DFT results

Ga3AlAs4 (P3m1), (11-20) surface, 8.0 Å film / HSE06+D3(BJ) / calculated smallest direct gap 2.335 eV; vs experiment: Ga0.75Al0.25As (alloy, F-43m): band gap = 1.81 eV (film, 300 K, direct, reflectivity)
TiGeO₄ (No. 14), (001) slab, film 7.4 angstroms in thickness / GGA-PBEsol / calculated smallest direct gap 1.867 eV
1T-SnSe₂, 2D form, 3-layer / HSEsol / calculated smallest direct gap 1.537 eV; vs experiment: bulk SnSe2 (CdI2 type, P-3m1): smallest direct gap = 1.97 eV (single crystal, 77 K, allowed direct transitions, optical absorption edge)
GaAlWO₆ (No. 113) / LDA / calculated smallest direct gap 1.162 eV
wurtzite CuCl (No. 186), (10-10) slab, film 13.2 angstroms in thickness / vdW-DF / calculated smallest direct gap 1.278 eV; vs experiment: bulk CuCl (F-43m): band gap = 3.4 eV (direct)
GaAl₂P₂N (No. 44), (100) slab, film 7.2 angstroms in thickness / PBE0@PBE / calculated smallest direct gap 2.240 eV
K₂PdO₂ (No. 71), (010) slab, film 5.3 angstroms in thickness / r²SCAN / calculated smallest direct gap 0.419 eV
GaBAsSb (No. 160), (11-20) slab, film 7.6 angstroms in thickness / PBE+D3(BJ) / calculated smallest direct gap 0.910 eV